DFT results

With r2SCAN+rVV10, we obtain for Zr<sub>2</sub>PtS<sub>2</sub>Se<sub>4</sub> (space group P3m1) a bulk elastic modulus of 40 GPa. With r²SCAN, we obtain for GaB<sub>4</sub>P<sub>4</sub>Sb (space group I-4) a bulk elastic modulus of 135 GPa. Calculations on CdPbAs<sub>2</sub> (space group I-42d) with PET-OMat-S+D3(BJ) (machine-learned potential) yield a bulk elastic modulus of 47 GPa. Calculations on Cd<sub>2</sub>HgZnS<sub>4</sub> (space group Pmm2) with MACE-MPA-0 (machine-learned potential) yield a bulk elastic modulus of 53 GPa. With PET-OMat-S (machine-learned potential), we obtain for In<sub>2</sub>AlBAs<sub>4</sub> (space group Amm2) a bulk elastic modulus of 62 GPa. Calculations on PbSnSSe (space group Cm) with r²SCAN yield a bulk elastic modulus of 24 GPa. Calculations on AuSbSn (space group F-43m) with r²SCAN yield a bulk elastic modulus of 74 GPa. With GGA-PBEsol, we obtain for ZnTaVO<sub>6</sub> (space group P1) a bulk elastic modulus of 28 GPa. Calculations on Ca<sub>4</sub>BiSeSI (space group I-4m2) with GGA-PBEsol yield a bulk elastic modulus of 41 GPa. Calculations on Au3Ge (space group Pm-3m) with GGA-PBEsol yield a bulk elastic modulus of 136 GPa. With GGA-PBEsol, we obtain for V<sub>5</sub>Fe (space group Cmmm) a bulk elastic modulus of 219 GPa. With GGA-PBEsol, we obtain for Pb<sub>2</sub>Sn<sub>3</sub>HgSe<sub>6</sub> (space group Cm) a bulk elastic modulus of 55 GPa.